Relaxed structures from a DFT study of the aqueous cleavage of the Si-N bond of Si(OH)3-N(SiH3)2 (a cluster model of silicon nitride) by H3PO4; 3 further explicit waters

They can include metastable forms and fragments. Learned potentials proposed many of the starting structures.

The reactants' complex (18 H, 1 N, 10 O, 1 P and 3 Si atoms, singlet), relaxed in B3LYP-D4 in a continuum of water:
33
pbc="F F F"
O -1.038 0.345 -2.004
Si 0.369 -0.262 -1.464
O 0.75 0.5 -0.056
O 0.273 -1.85 -1.019
N 1.506 -0.02 -2.723
Si 3.167 -0.534 -2.527
Si 1.048 0.773 -4.215
O -2.865 0.266 -0.067
P -2.49 0.613 1.333
O -1.2 1.525 1.405
O -2.253 -0.629 2.259
O -3.609 1.439 2.038
O -0.312 -2.196 1.681
O 2.084 -0.742 1.915
O -3.322 1.998 4.549
H -1.79 0.348 -1.35
H 1.315 0.047 0.626
H 0.143 -2.526 -1.7
H 3.326 -1.054 -1.148
H 3.517 -1.6 -3.497
H 4.095 0.605 -2.734
H -0.025 0.036 -4.923
H 0.605 2.169 -3.985
H 2.264 0.788 -5.067
H -3.476 1.65 3.025
H -0.429 1.193 0.853
H -1.47 -1.254 2.011
H -0.221 -2.225 0.702
H 0.52 -1.757 1.961
H 2.324 -0.171 2.663
H 2.898 -1.218 1.683
H -2.539 2.551 4.702
H -3.162 1.194 5.07
